DFT results

| Crystal | Space group | Functional | Result |
|---|---|---|---|
| PdF2 | Pa-3 | r²SCAN | elastic constant C11 149 GPa; elastic constant C12 101 GPa; elastic constant C44 45.7 GPa |
| Sr2CaB2O6 | C2/m | r²SCAN | number of electrons in occupied 2p states per B atom 1.0; occupied B 2p band centre relative to the VBM -4.12 eV; number of electrons in occupied 2p states per O atom 5.1; occupied O 2p band centre relative to the VBM -2.40 eV |
| NpY2K2S6 | C2/m | r2SCAN+rVV10 | density of states effective mass for electrons 5.7 mₑ; effective conduction band density of states (300 K) 3.4e+20 per cm³; energy offset of the next same-spin conduction band 0.00 eV; mh 10 mₑ; hole density-of-states effective mass 11 mₑ; effective valence band density of states (300 K) 8.8e+20 per cm³ |
| ScHgF5 | Immm | HSE | theoretical band-gap energy 4.89 eV |
| UTlCl5 | C2/c | r2SCAN+U | principal EFG component Vzz at the Tl site -3.50 ×10²¹ V/m²; quadrupole asymmetry parameter for thallium 0.18 |
| PtPdRhFe | I-4m2 | r²SCAN | principal EFG component Vzz at the Fe site -1.13 ×10²¹ V/m²; quadrupole asymmetry parameter for iron 0.00; principal EFG component Vzz at the Rh site -3.82 ×10²¹ V/m²; quadrupole asymmetry parameter for rhodium 0.00; principal EFG component Vzz at the Pd site 1.50 ×10²¹ V/m²; quadrupole asymmetry parameter for palladium 0.00 |
| Al2Cu5Mg | I41/amd | r²SCAN | wavelength of the reflectance dip 650 nm; reflectance at the local minimum of the reflection spectrum 40 % |
| Ba7Cl2F12 | P-6 | HSE | theoretical Eg (direct) 7.60 eV; theoretical Eg^SOC 7.56 eV |